First-principles data

crystal, symmetry, system, functional, remark, result
monolayer NbOCl2 in the NbOI2 structure, -, "at -2% strain along the halogen-bridged axis with the other axis held, relaxed from a polar start", DFT-r2SCAN, not checked against measurements, valence band maximum relative to the vacuum above -6.265 eV; conduction band minimum relative to the vacuum above -5.140 eV
hexagonal Co (cobalt metal), P6_3/mmc, "relaxed [2-1-10] tensile loading at a fixed hydrostatic pressure of 4 GPa, with the pressurized crystal as the stress and strain reference", DFT-PBEsol, -, "transverse strain (perpendicular to the load and to [0001], at 1% tensile strain) -0.4 %; transverse strain (perpendicular to the load and to [0001], at 2.5% tensile strain) -1.1 %; transverse strain (perpendicular to the load and to [0001], at 5% tensile strain) -2.2 %; transverse strain (perpendicular to the load and to [0001], at 6.2% tensile strain) -2.7 %; transverse strain (perpendicular to the load and to [0001], at 7.5% tensile strain) -3.3 %; transverse strain (perpendicular to the load and to [0001], at 8.4% tensile strain) -3.8 %"
monoclinic InGaZnO4 (indium gallium zinc oxide), P2/m, "defect pair of a lithium-for-zinc substitution and a lithium-for-zinc substitution (Li_Zn–Li_Zn), chemically ordered cations, lowest-energy relaxed structure in each charge state", DFT-r2SCAN, the pair may not be bound; not checked against measurements, "lowest principal value of the elastic dipole (positive if it expands the crystal) (charge -2, Fermi level at the valence band top) -12.3 eV; middle principal value of the elastic dipole (positive if it expands the crystal) (charge -2, Fermi level at the valence band top) -3.6 eV; highest principal value of the elastic dipole (positive if it expands the crystal) (charge -2, Fermi level at the valence band top) -1.6 eV"
"bare Ru(0001) versus amorphous Si2N2O with 1.7 NH2, 3.4 OH and 3.4 NH per nm²", -, "initial uptake of tricarbonyl(trimethylenemethane)ruthenium with no inhibitor, precursor partial pressure 10 Pa", transition-state theory on optB88-vdW//r2SCAN+rVV10 (no better than guessing on published processes), "r2SCAN+rVV10 missed its lab check on sticking probabilities; first steps on ideal surfaces, not a film's selectivity; one patch of a glass that a learned potential made; the limits are for a further step that takes 1 s or no time; the slab has a lower form; this approach missed its lab check on selectivity; uptake on Ru(0001) may be too high", lower limit of log10 of the uptake rate on Ru(0001) over that on Si2N2O (150 °C) 6.9; lower limit of log10 of the uptake rate on Ru(0001) over that on Si2N2O (250 °C) 6.5; lower limit of log10 of the uptake rate on Ru(0001) over that on Si2N2O (350 °C) 6.2; upper limit of log10 of the uptake rate on Ru(0001) over that on Si2N2O (150 °C) 10.9; upper limit of log10 of the uptake rate on Ru(0001) over that on Si2N2O (250 °C) 11.8; upper limit of log10 of the uptake rate on Ru(0001) over that on Si2N2O (350 °C) 10.5
Li3Tl, Fm-3m, -, PBEsol + Boltzmann transport with electron-phonon scattering, the same calculation in r2SCAN missed its lab check, "phonon-limited resistivity at 295 K 14.7 μΩ cm; electron mean free path at 295 K, as ρλ over the phonon-limited resistivity 6.92 nm"
amorphous phase of In-Ga-Zn-O with 1:1:4 cation stoichiometry, -, "Zn atom (bonded to 4 O; 3.75 Å from the defect) at an O vacancy (charge 0; the missing O was bonded to 4 Zn; nearest metals Zn at 1.7 Å, Zn at 1.9 Å, Zn at 1.9 Å, Zn at 3.0 Å and In at 3.4 Å)", LAK on r2SCAN geometries, such values missed their lab check; a learned potential made the glass, quadrupole coupling C_Q of ⁶⁷Zn 18.9 MHz
In2O3 in the amorphous phase, -, "O atom (bonded to 4 In; 3.57 Å from the defect) at interstitial H (charge -1; as a hydroxyl; nearest metals In at 2.6 Å, In at 2.7 Å, In at 2.8 Å, In at 2.9 Å and In at 3.0 Å)", DFT-r2SCAN, "not checked against measurements; a learned potential made the glass; metals trap two of the electrons, and in HSE06 such forms are almost never as stable as charge +1; includes a lasting rearrangement of the glass; without the cell's charged background, about 0.2 eV higher per unit of positive charge; with the core hole its sign may differ", initial-state O 1s binding-energy shift (relative to its element's mean in the defect-free film) 0.08 eV; initial-state O 1s binding-energy shift (relative to the same atom without the defect) -0.21 eV
Si(100)-(2×1) surface with every surface dimer terminated by one H per atom, -, "etch step (*Si)2SiF2 + HF(g) + HF(g) → (*Si)SiF3 + *SiH + HF(g) (HF breaking the Si-Si back bond, with a second HF as the proton's relay; once the site has reacted with 1 HF), A = 1.18 nm² per surface cell", transition-state theory on rev-vdW-DF2//r2SCAN+rVV10, r2SCAN+rVV10 missed its lab check on barriers; other bonds change too, "log10 of the rate constant of crossing the barrier in s⁻¹ (from the adsorbed state, 25 °C) -10.8; log10 of the rate constant of crossing the barrier in s⁻¹ (from the adsorbed state, 250 °C) -1.4; log10 of the rate constant of crossing the barrier in s⁻¹ (from the adsorbed state, 600 °C) 3.5"
aqueous [Ta(C6H4O2)2(OH)(H2O)2], -, "pentagonal bipyramidal, singlet, ligand bound by 4 phenolic O; ligand, in any protonation state: catecholate", B3LYP-D4/C-PCM with no outer waters, -, O-H bond length of the most positive H 0.972 Å; zero-point energy 623.1 kJ/mol; coordination number of Ta 7
fragmentation of adsorbed NH2 into adsorbed NH and one hydrogen adatom on the Si-terminated (112) face of tetragonal MoSi2 with silicon predeposited at an areal density of 16.9 atoms/nm², -, lateral cell area: 1.24 nm², rev-vdW-DF2, this method missed its lab check on clean surfaces' barriers; the layer has a lower arrangement that the search missed; the surface itself rearranges; the layer rearranges into a lower form than its reference, "energy of the transition state less that on the clean surface, both relative to the gas -0.50 eV"
amorphous HfO2 film surface with an areal OH density of 6.7/nm², -, "reaction O-[C4H12NSi]* + HfCp(OMe)3 → O-Hf(C5H5)(OMe)2* + [C4H12NSi]OMe (HfCp(OMe)3 = (cyclopentadienyl)trimethoxohafnium) at a full inhibitor layer of bis(dimethylamino)dimethylsilane (bound by SiMe2(NMe2)2 + H* → SiC4H12N* + C2H7N; 1.7 per nm²), slab cell with a surface area of 1.19 nm²", ωB97M-V//r2SCAN+rVV10, not checked against measurements; one patch of a glass that a learned potential made, reaction energy (from the separated reactants to the adsorbed products) -0.26 eV; reaction energy (from the separated reactants to the separated products) 0.05 eV
amorphous SiO2 with 4.1 OH per nm², -, "tetrakis(dimethylamido)hafnium adsorbed on a full inhibitor layer of dichlorodimethylsilane (bound by SiMe2Cl2 + H* → SiC2H6Cl* + HCl; 2.8 per nm²), less one molecule per cell,, 1.45 nm² cell", transition-state theory on ωB97M-V//r2SCAN+rVV10, not checked against measurements; one patch of a glass that a learned potential made; the slab has a lower form; with estimated vibrations, Arrhenius activation energy of molecular desorption (250 °C) 0.79 eV; log10 of the rate constant of molecular desorption in s⁻¹ (150 °C) 9.6; log10 of the rate constant of molecular desorption in s⁻¹ (250 °C) 11.5; log10 of the rate constant of molecular desorption in s⁻¹ (350 °C) 12.7